DFT (HSE06) gives Ca$_{2}$CuO$_{3}$ (dicalcium cuprate) (No. 71) a band gap of the HSE06 run from which G0W0 starts of 3.36 eV. DFT (HSE06) predicts that Cu$_{3}$SiO$_{4}$ (No. 121) has a band gap of the HSE06 run from which G0W0 starts of 1.23 eV. DFT (HSE06) gives CuHgO2 (C2/m) (start: HSE06) a band gap of the HSE06 run from which G0W0 starts of 2.37 eV. DFT (HSE06) gives CuMn(CO$_{3}$)$_{2}$ (No. 12) a band gap of the HSE06 run from which G0W0 starts of 2.87 eV. DFT (HSE06) predicts that CuSnO3 (P-1) (start: HSE06) has a band gap of the HSE06 run from which G0W0 starts of 3.35 eV. DFT (HSE06) predicts that Ni$_{3}$Fe$_{2}$GeO$_{8}$ (No. 166) (start: HSE06) has a band gap of the HSE06 run from which G0W0 starts of 3.07 eV. DFT (HSE06) gives Fe$_{3}$In$_{2}$O$_{6}$ (No. 2) (start: HSE06) a band gap of the HSE06 run from which G0W0 starts of 1.41 eV. DFT (HSE06) predicts that FeVO3 (P21/c) (start: HSE06) has a band gap of the HSE06 run from which G0W0 starts of 1.55 eV. DFT (HSE06) gives FeV(BO$_{3}$)$_{2}$ (No. 13) a band gap of the HSE06 run from which G0W0 starts of 2.50 eV. DFT (HSE06) gives Ni3BBrO8 (R-3m) (start: HSE06) a band gap of the HSE06 run from which G0W0 starts of 2.41 eV. DFT (HSE06) gives MnZrO$_{3}$ (No. 161) (start: HSE06) a band gap of the HSE06 run from which G0W0 starts of 4.58 eV. DFT (HSE06) predicts that orthorhombic lanthanum cuprate has a band gap of the HSE06 run from which G0W0 starts of 3.33 eV. DFT (HSE06) predicts that AgOF (P-1) has a band gap of the HSE06 run from which G0W0 starts of 1.80 eV. DFT (HSE06) predicts that Li$_{7}$Nb$_{2}$O$_{9}$ (No. 2) (start: HSE06) has a band gap of the HSE06 run from which G0W0 starts of 2.93 eV. DFT (HSE06) predicts that LiFeCr4S8 (P-1) (start: HSE06) has a band gap of the HSE06 run from which G0W0 starts of 0.73 eV. DFT (HSE06) gives CuCd$_{2}$O$_{3}$ (No. 71) (start: HSE06) a band gap of the HSE06 run from which G0W0 starts of 1.19 eV. DFT (HSE06) gives MnF$_{3}$ (manganese(III) fluoride) (No. 175) (start: HSE06) a band gap of the HSE06 run from which G0W0 starts of 2.15 eV. DFT (HSE06) predicts that MgSn$_{2}$VO$_{6}$ (No. 146) (start: HSE06) has a band gap of the HSE06 run from which G0W0 starts of 0.99 eV. DFT (HSE06) predicts that MgFeVO4 (Imma) (start: HSE06) has a band gap of the HSE06 run from which G0W0 starts of 2.12 eV. DFT (HSE06) gives Li$_{5}$Nb$_{2}$O$_{8}$ (No. 1) (start: HSE06) a band gap of the HSE06 run from which G0W0 starts of 2.42 eV. DFT (HSE06) predicts that FeTi$_{5}$O$_{12}$ (No. 22) (start: HSE06) has a band gap of the HSE06 run from which G0W0 starts of 1.84 eV. DFT (HSE06) predicts that NiNb$_{2}$O$_{6}$ (nickel niobate) (No. 136) has a band gap of the HSE06 run from which G0W0 starts of 3.56 eV. DFT (HSE06) predicts that monoclinic bismuth manganite (No. 15) (start: HSE06) has a band gap of the HSE06 run from which G0W0 starts of 0.87 eV. DFT (HSE06) gives NiSbO$_{3}$ (No. 148) (start: HSE06) a band gap of the HSE06 run from which G0W0 starts of 1.31 eV. DFT (HSE06) gives Ag$_{2}$Co(SO$_{4}$)F$_{3}$ (No. 1) (start: HSE06) a band gap of the HSE06 run from which G0W0 starts of 1.99 eV. DFT (HSE06) gives CuNi$_{9}$O$_{10}$ (No. 2) a band gap of the HSE06 run from which G0W0 starts of 2.85 eV. DFT (HSE06) gives Cu$_{3}$HgMnSbO$_{6}$ (No. 1) a band gap of the HSE06 run from which G0W0 starts of 1.31 eV.